Computed values

r2SCAN shifted to the HSE06 gap predicts that NaMgIrO₄ (Imma, no. 74) has a RI at 589 nm (along a) of 2.06, a n (E ∥ b, λ = 589 nm) of 2.49 and a refractive index along the c axis at 589 nm of 2.71.
r2SCAN+rVV10 shifted to the HSE06 gap gives BaCaHgP₂ (Cmc2₁, no. 36) a RI at 589 nm (along a) of 3.85, a n (E ∥ b, λ = 589 nm) of 3.91 and a refractive index along the c axis at 589 nm of 3.60.
r2SCAN shifted to the HSE06 gap gives Ca₂Mg₂CuP₃ (P6₃/mmc, no. 194) an ordinary index no at 589 nm (E ⊥ c) of 3.32 and a refractive index along the c axis at 589 nm of 3.09.
r2SCAN shifted to the HSE06 gap predicts that SrGeSeO₆ (P312, no. 149) has an ordinary index no at 589 nm (E ⊥ c) of 1.84 and a refractive index along the c axis at 589 nm of 1.80.
r2SCAN shifted to the HSE06 gap gives RbKCeF₆ (P3̄1c, no. 163) an ordinary index no at 589 nm (E ⊥ c) of 1.45 and a refractive index along the c axis at 589 nm of 1.41.
r2SCAN+rVV10 shifted to the HSE06 gap predicts that C₈H₁₆Cl₂CuHg₂N₈ (P1̄, no. 2) has a refractive index n at 46° from [100] (λ = 589 nm) of 1.66, a refractive index n at 28° from [010] (λ = 589 nm) of 1.66 and a refractive index at 11° from [001] at a wavelength of 589 nm of 1.79.
r2SCAN shifted to the HSE06 gap with spin–orbit coupling gives NaTl₂Al₃F₁₂ (R3̄m, no. 166) an ordinary index no at 589 nm (E ⊥ c) of 1.57 and a refractive index along the c axis at 589 nm of 1.56.
r2SCAN shifted to the HSE06 gap with spin–orbit coupling predicts that AgGaAt4 (I-4) has an ordinary index no at 589 nm (E ⊥ c) of 2.86 and a refractive index along the c axis at 589 nm of 2.93.